Computed values

Al1 O4 Sm1 Sr1 (space group No. 107) was studied in r2SCAN meta-GGA, where its energy separation ΔE to the next valence band equals 0.03 eV.